DFT results

We ran DFT (PBEsol) on PdSiF6 [R-3m] and found that its mean nearest-neighbour distance is 1.770 Å and its lattice parameter c is 5.503 Å.
When W2IrRh [P4/mmm] is calculated with PET-OMAD-S (machine-learned potential), the stiffness matrix element C44 is 189.8 GPa, the ν (Hill average) is 0.274, the longitudinal sound speed in the polycrystalline material is 5.227 km s⁻¹, the transverse acoustic velocity vT in polycrystalline form is 2.917 km s⁻¹ and the elastic Debye temperature θD is 395.5 K.